r2SCAN+rVV10 run on CsBaP3 (space group C2/m) finished: me* (DOS) = 2.1 m₀, electron effective density of states (Nc) at 300 K = 7.8e+19 per cm³, energy separation between the two lowest conduction bands = 0.24 eV, hole effective mass mh* = 3.4 m₀, hole DOS mass mdh = 7.2 m₀, Nv at 300 K = 4.8e+20 per cm³
r2SCAN+rVV10 run on RbSr2USe5 (space group Immm, no. 71) finished: me* (DOS) = 8.2 m₀, electron effective density of states (Nc) at 300 K = 5.9e+20 per cm³, E(next same-spin CB) − E(lowest CB) = 0.00 eV, hole effective mass mh* = 1.0 m₀, hole DOS mass mdh = 2.8 m₀, Nv at 300 K = 1.2e+20 per cm³
r2SCAN+U run on V4Mo2O13 (space group P1, no. 1) finished: me* (DOS) = 6.1 m₀, electron effective density of states (Nc) at 300 K = 3.7e+20 per cm³, E(next same-spin CB) − E(lowest CB) = 0.06 eV, spin splitting between the conduction band edges = 0.27 eV, hole effective mass mh* = 2.8 m₀, hole DOS mass mdh = 3.6 m₀
r2SCAN+U run on CsNaUCl6 (space group P-31c, no. 163) finished: me* (DOS) = 18 m₀, electron effective density of states (Nc) at 300 K = 1.9e+21 per cm³, E(next same-spin CB) − E(lowest CB) = 0.00 eV, spin splitting between the conduction band edges = 0.91 eV, hole DOS mass mdh = 17 m₀, Nv at 300 K = 1.7e+21 per cm³
r2SCAN+rVV10 run on Au2InSbSe4 (space group P1, no. 1) finished: me* (DOS) = 0.48 m₀, electron effective density of states (Nc) at 300 K = 8.3e+18 per cm³, energy separation between the two lowest conduction bands = 0.63 eV, hole effective mass mh* = 0.81 m₀, hole DOS mass mdh = 1.4 m₀, Nv at 300 K = 4e+19 per cm³
r2SCAN+rVV10 run on C10H6CoN6NaO8 (space group P-1) finished: me* (DOS) = 11 m₀, electron effective density of states (Nc) at 300 K = 8.8e+20 per cm³, energy separation between the two lowest conduction bands = 0.06 eV, hole effective mass mh* = 16 m₀, hole DOS mass mdh = 12 m₀, Nv at 300 K = 1e+21 per cm³
r2SCAN+rVV10 run on CaYAuTe3 (space group Pnma) finished: me* (DOS) = 0.95 m₀, electron effective density of states (Nc) at 300 K = 2.3e+19 per cm³, energy separation between the two lowest conduction bands = 0.00 eV, hole effective mass mh* = 0.49 m₀, hole DOS mass mdh = 0.81 m₀, Nv at 300 K = 1.8e+19 per cm³
r2SCAN+U run on MnCr2NbO8 (space group Cmmm, no. 65) finished: me* (DOS) = 6.8 m₀, electron effective density of states (Nc) at 300 K = 4.5e+20 per cm³, E(next same-spin CB) − E(lowest CB) = 1.04 eV, hole effective mass mh* = 2.2 m₀, hole DOS mass mdh = 5.8 m₀, Nv at 300 K = 3.5e+20 per cm³